Simulation summary

crystal, symmetry, method, density of states within about 0.2 eV of the Fermi level [states/eV per atom], mean Fermi velocity [10⁵ m/s], spin polarisation near the Fermi level [%], largest spin moment on one atom [μB]
tetragonal TiCoAl2, "P4/mmm, no. 123", rSCAN, 0.702, 3.617, -24.70, 1.581